DFT results

With r²SCAN with HSE06 band edges, we obtain for the oxygen self-interstitial in Li3SbO4 (space group P2/c) (in the growth regime where the defect forms most readily) (remark: further charges may be stable) a formation energy with Fermi level in mid gap of 3.29 eV.
Calculations on Cr3CAs (space group Cmcm) with r2SCAN yield a nearest neighbours (Cr–C) of 1.97 Å and a nearest neighbours (Cr–As) of 2.50 Å.
Calculations on a potassium-site vacancy in KCu3Te2 (space group C2/m) with HSE06 yield a transition level above valence band (0/-1) of 0.03 eV and a transition level below conduction band (0/-1) of 1.33 eV.
Calculations on B2AsP (110) (space group I-42d) (terminated by B2AsP over B2AsP, from the bulk band edges) with HSE06 yield an electron affinity of 3.9 eV.